r2SCAN run on low-density a-InGaZnO4 (ρ = 5.53 g/cm³), O atom (bonded to 1 Ga and 3 Zn; 3.66 Å from the defect) at an O vacancy holding two H (charge 0; as two H on metals; the missing O was bonded to 1 Ga and 2 Zn; nearest metals Zn at 1.7 Å, Ga at 2.2 Å, Zn at 2.6 Å, Zn at 3.3 Å and Ga at 3.7 Å) (remark: not checked against measurements; a learned potential made the glass; includes a lasting rearrangement of the glass; with the core hole its sign may differ) finished: O 1s BE shift (initial state only) vs. mean O BE of the defect-free film = 0.44 eV, defect-induced initial-state shift in the O 1s binding energy of the same atom = -0.06 eV